Simulation summary

At the HSE06@PBE level, a 2D form of alpha-PtO2 [P63mc, no. 186] (2 layers) shows a computed minimum vertical band gap of 3.585 eV.
At the DFT (r2SCAN) level, a (110) thin film of GaSb (about 9 Å thick) shows a computed minimum vertical band gap of 1.304 eV.